DFT-PBEsol gives a substitutional Re impurity at the Ir site (ReIr) in rutile iridium oxide (1 in 8) (remark: doubtful) a net spin moment of the cell of 0.336 μB. DFT-HSE06 gives a substitutional Mn impurity at the Cu site (MnCu) in Sr<sub>3</sub>Au<sub>4</sub>Cu<sub>2</sub> [No. 12] (1 in 6) a substitution energy of 0.37 eV. rev-vdW-DF2 gives Sc<sub>4</sub>Pt<sub>3</sub>Ga [No. 166] a density of states within about 0.4 eV of the Fermi level of 0.655 states/eV per atom. HLE17 predicts that RbCuMnTeS [No. 20] (remark: not the ground state) has a largest spin moment on one atom of 4.429 μB. HLE16 gives Cd3Zn4SSe6 [Cm] a calculated widest gap near the Fermi level of 2.167 eV and a calculated gap between filled and empty levels of 2.167 eV. DFT-r2SCAN gives a neutral Mg vacancy (site 2 of 3) in Mg5Ta3N8 [R-3m] (32-atom cell) a density of states within about 0.4 eV of the Fermi level of 0.001 states/eV per atom. DFT-r2SCAN predicts that a neutral Hf vacancy (next to 4 C and 2 N) in HfZrCN [I-4m2] (32-atom cell) has a mean outward shift of the defect site's first shell of neighbours of 0.096 Å and a largest shift of a host atom of 0.144 Å. DFT-r2SCAN predicts that TiGa<sub>13</sub>Al<sub>2</sub>As<sub>16</sub> [No. 146] has a lattice constant a of 9.899 Å and a lattice constant c of 23.97 Å. DFT-r2SCAN gives a substitutional Pb impurity at the Sn site (PbSn) (site 2 of 3) in LuMn<sub>6</sub>Sn<sub>6</sub> [No. 191] (1 in 18) a density of states within about 0.4 eV of the Fermi level of 0.648 states/eV per atom, a spin polarisation near the Fermi level of -42.97 %, a net spin moment of the cell of 62.71 μB and a largest spin moment on one atom of 3.821 μB. PET-OMAD-S+D3(BJ) (machine-learned potential) gives Mg<sub>2</sub>AlGaTe<sub>2</sub>Se<sub>3</sub> [No. 12] a bulk modulus of 45 GPa. DFT-r2SCAN gives the neutral P vacancy (VP) in NaGeP [No. 186] (24-atom cell, from the pure elements) a formation energy of 2.01 eV. DFT-r2SCAN predicts that Ba2SrS3 [Immm] has a formation energy of -2.44 eV/atom. DFT-PBEsol gives Li<sub>2</sub>CdSiSe<sub>2</sub>STe [No. 8] a mean distance from S to its 4 nearest neighbours of 2.374 Å. DFT-PBEsol gives a (110)-oriented film of NiAl<sub>5</sub> (about 8 Å thick, with Co for the outermost Al) a net magnetic moment of 0.45 μB/atom. DFT-r2SCAN predicts that the neutral In self-interstitial (In<sub>i</sub>) in La<sub>3</sub>Rh<sub>2</sub>In<sub>3</sub> [No. 157] (24-atom cell) has a largest shift of a host atom of 0.402 Å. optB88-vdW gives a substitutional As impurity at the Ge site (AsGe) (site 2 of 2) in IrPd<sub>3</sub>Ge<sub>2</sub>Si<sub>2</sub> [No. 6] (12.5% As) a density of states within about 0.4 eV of the Fermi level of 0.277 states/eV per atom.